DFT results

Formula; Space group; Functional; Remark; Formation energy [eV/atom]
Ta2Mo2CN; P-3m1; PBEsol; -; -0.46
Ta3NbZn4; I4mm; r2SCAN+D3(BJ)+SOC; -; 0.17
hafnium titanium telluride HfTiTe4; Imma; r2SCAN-L; doubtful: it includes the strain energy of another functional's geometry; -0.84
Sr3Au6Zn3Al2Ga; F222; r2SCAN; -; -0.62
Tl2ZnSiTe4; I-42m; r2SCAN; -; -0.36
Mg2LaZn4 intermetallic; I4/mmm; r2SCAN+SOC; -; -0.25
Sc5SbTe4; I4/m; vdW-DF-cx; doubtful: it includes the strain energy of another functional's geometry; -1.16
Pd8ZnIn2 intermetallic; C2/m; r2SCAN+SOC; doubtful: it includes the strain energy of another functional's geometry; -0.43
Pd8SbSe2; C2/m; LDA; doubtful: it includes the strain energy of another functional's geometry; -0.21
SrCuBi; P63/mmc; r2SCAN; -; -0.64
Ba3As2Sb; P-62m; PBEsol; -; -1.01
La5RuSn2 intermetallic; Pbam; HSE06; doubtful: it includes the strain energy of another functional's geometry; -0.72
PtCoNi2Ge4; Pm; LDA; doubtful: it includes the strain energy of another functional's geometry; -0.42
In2Pd4SnSbBi2; Cm; optB88-vdW; -; -0.27
Sc8Ag3AuHg2Al2; Cm; PET-MAD-S 1.6 (machine-learned potential); -; -0.47
gold indium antimonide Au4In3Sb; Cm; PBEsol; -; -0.18